uncovered (111) face of copper, surface Cu atom (bonded to 9 Cu, and to N of the adsorbate; 0.2 Å above the adsorbate-free surface's top heavy atom) beside intact adsorbed BuNH2, coverage = 1.14/nm2 / RPBE ΔSCF on r2SCAN+rVV10 geometries (remark: its lab check passed, but had no case like this) / core-level Cu 2p3/2 binding energy (from the Fermi level, calibrated to one measured line): 932.52 eV / core-level Cu 2p3/2 binding-energy shift (relative to the substrate's own line): -0.29 eV